Relaxed structures from a DFT study of Sn at the Σ3 (112)[1-10] symmetric tilt grain boundary (coherent twin) in bcc W

They can include metastable forms and reference structures, such as a clean host or a free molecule. Learned potentials proposed many of the starting structures, and made any amorphous part.

A bicrystal and its third vector (SnW19), relaxed in r2SCAN:
20
Lattice="4.4816 0 0 0 2.7444 -0.001 -0.0001 -0.0091 26.2649" pbc="T T T"
W 2.239 2.208 1.365
W 4.48 1.322 2.62
W 2.239 0.387 3.928
W 4.48 2.237 5.215
W 2.239 1.311 6.517
W 4.48 0.415 7.788
W 2.239 2.22 9.067
W 4.48 1.377 10.394
Sn 2.239 0.32 11.753
W 4.48 2.347 13.303
W 2.239 0.493 14.582
W 4.48 1.424 15.879
W 2.239 2.33 17.138
W 4.48 0.512 18.45
W 2.239 1.408 19.737
W 4.48 2.325 21.042
W 2.239 0.489 22.322
W 4.48 1.419 23.625
W 2.239 2.335 24.888
W 4.48 0.478 26.248
